Computed values

crystal	system	functional	remark	result
gaseous WOS	name: oxosulfidotungsten	ωB97X-D3(BJ)	a ground state's spin is unsure	net Hirshfeld charge on the W atom 0.50 e; net Hirshfeld charge on the O atom -0.30 e; net Hirshfeld charge on the S atom -0.20 e
gaseous W(CO)2(PH3)⁺	doublet, cation of: dicarbonyl(phosphine)tungsten	ωB97X-D3(BJ)	a ground state's spin is unsure	net Hirshfeld charge on the W atom 0.58 e; stockholder (Hirshfeld) charge on each carbon monoxide ligand 0.00 e; Hirshfeld charge of the phosphine ligand 0.42 e; integrated spin density on the W atom (Hirshfeld partitioning) 0.76; Hirshfeld-integrated spin density on each CO fragment 0.08; phosphine ligand Hirshfeld spin population 0.08
gaseous W(CO)4(NCMe)⁻	doublet, anion of: (acetonitrile)tetracarbonyltungsten	ωB97X-D3(BJ)	-	net Hirshfeld charge on the W atom -0.04 e; lowest carbonyl ligand Hirshfeld charge q(CO) -0.28 e; highest net charge on an individual carbonyl ligand from Hirshfeld population analysis -0.25 e; Hirshfeld charge on the acetonitrile ligand 0.08 e; integrated spin density on the W atom (Hirshfeld partitioning) 0.38; minimum Hirshfeld spin population of an individual coordinated CO -0.05
gaseous WHCl5⁻	doublet, anion of: pentachlorohydridotungsten	ωB97X-D3(BJ)	-	net Hirshfeld charge on the W atom 0.37 e; net Hirshfeld charge on the H atom -0.09 e; minimum Hirshfeld charge on a single Cl atom -0.28 e; highest Hirshfeld charge on any Cl atom -0.20 e; integrated spin density on the W atom (Hirshfeld partitioning) 0.79; integrated spin density on the H atom (Hirshfeld partitioning) 0.00
gaseous W(CO)(NH3)	name: ammine(carbonyl)tungsten	ωB97X-D3(BJ)	-	net Hirshfeld charge on the W atom -0.18 e; q_Hirshfeld(CO) -0.10 e; Hirshfeld ligand charge q(NH₃) 0.28 e; integrated spin density on the W atom (Hirshfeld partitioning) 3.37; Hirshfeld spin population on the carbonyl ligand 0.59; Hirshfeld ρ_spin(NH3) 0.04
gaseous WCp(CO)2(NO)⁺	doublet, cation of: dicarbonyl(cyclopentadienyl)(nitrosyl)tungsten	ωB97X-D3(BJ)	-	net Hirshfeld charge on the W atom 0.35 e; Hirshfeld (stockholder) charge of coordinated cyclopentadienyl 0.35 e; stockholder (Hirshfeld) charge on each carbon monoxide ligand 0.16 e; Hirshfeld charge on the nitrosyl ligand -0.01 e; integrated spin density on the W atom (Hirshfeld partitioning) 0.75; Hirshfeld spin on Cp 0.09
gaseous WSCl3	name: trichlorosulfidotungsten	ωB97X-D3(BJ)	-	net Hirshfeld charge on the W atom 0.46 e; net Hirshfeld charge on the S atom -0.13 e; minimum Hirshfeld charge on a single Cl atom -0.12 e; highest Hirshfeld charge on any Cl atom -0.09 e; integrated spin density on the W atom (Hirshfeld partitioning) 0.76; integrated spin density on the S atom (Hirshfeld partitioning) 0.00
gaseous WBr4⁺	doublet, cation of: tungsten tetrabromide	ωB97X-D3(BJ)	-	net Hirshfeld charge on the W atom 0.49 e; Hirshfeld charge on each Br atom 0.13 e; integrated spin density on the W atom (Hirshfeld partitioning) 0.72; unpaired spin population on each bromine from Hirshfeld analysis 0.07
gaseous WOBr⁺	triplet, cation of: bromooxotungsten	ωB97X-D3(BJ)	-	net Hirshfeld charge on the W atom 1.03 e; net Hirshfeld charge on the O atom -0.16 e; net Hirshfeld charge on the Br atom 0.12 e; integrated spin density on the W atom (Hirshfeld partitioning) 1.95; integrated spin density on the O atom (Hirshfeld partitioning) -0.06; integrated spin density on the Br atom (Hirshfeld partitioning) 0.10
gaseous W(CF3)Cl5	name: pentachloro(trifluoromethyl)tungsten	ωB97X-D3(BJ)	-	net Hirshfeld charge on the W atom 0.53 e; q_Hirshfeld(CF3) -0.14 e; minimum Hirshfeld charge on a single Cl atom -0.14 e; highest Hirshfeld charge on any Cl atom -0.04 e
gaseous WF5(OiPr)⁻	doublet, anion of: pentafluoro(isopropoxo)tungsten	ωB97X-D3(BJ)	-	net Hirshfeld charge on the W atom 0.68 e; minimum Hirshfeld charge on a single F atom -0.30 e; highest Hirshfeld charge on any F atom -0.26 e; sum of Hirshfeld atomic charges over the isopropoxido ligand -0.21 e; integrated spin density on the W atom (Hirshfeld partitioning) 0.79; lowest Hirshfeld spin population on a single F atom 0.00
gaseous WCl(OH)⁻	quartet, anion of: chloro(hydroxo)tungsten	ωB97X-D3(BJ)	-	net Hirshfeld charge on the W atom -0.30 e; net Hirshfeld charge on the Cl atom -0.41 e; Hirshfeld (stockholder) charge of coordinated OH -0.30 e; integrated spin density on the W atom (Hirshfeld partitioning) 2.86; integrated spin density on the Cl atom (Hirshfeld partitioning) 0.09; sum of Hirshfeld spin populations on O and H of the hydroxo ligand 0.06